Simulation summary

DFT-LDA run on ReCl2Br2 (space group Immm), neutral antisite Cl on the Br sublattice (Cl_Br) (site 1 of 2), 30-atom cell, from the pure elements (remark: doubtful: it includes the strain energy of another functional's geometry) finished: formation energy = -0.17 eV
HSE06 hybrid DFT run on AlZn2Ca5 (space group Fmmm), neutral Al-site vacancy (V_Al), 32-atom cell, from the pure elements (remark: doubtful: it includes the strain energy of another functional's geometry) finished: formation energy = 1.07 eV
r2SCAN+D3(BJ) run on PtTaTe5 (space group P21/m), neutral Ta self-interstitial (Ta_i), 28-atom cell, from the pure elements finished: formation energy = 2.14 eV
HSE06 hybrid DFT run on In3CuAg12 (space group P4/mmm), neutral In self-interstitial (In_i), 32-atom cell, from the pure elements (remark: doubtful: it includes the strain energy of another functional's geometry) finished: formation energy = 3.40 eV
DFT-LDA run on GaAu2MgBa (space group I-4m2), neutral antisite Mg on the Au sublattice (Mg_Au), 25-atom cell, from the pure elements (remark: doubtful: it includes the strain energy of another functional's geometry) finished: formation energy = 1.16 eV
HSE06 hybrid DFT run on PbCdSnS3 (space group P3m1), neutral S-on-Pb antisite, 24-atom cell, from the pure elements finished: formation energy = 1.42 eV
HSE06 hybrid DFT run on Zr5CuSb3 (space group P63/mcm), neutral Sb-on-Cu antisite, 36-atom cell, from the pure elements (remark: doubtful: it includes the strain energy of another functional's geometry) finished: formation energy = -0.93 eV
r2SCAN meta-GGA run on Ga5InSr3Ba2 (space group P-6m2), neutral Ga-site vacancy (V_Ga) (4-fold site), 33-atom cell, from the pure elements finished: formation energy = 1.43 eV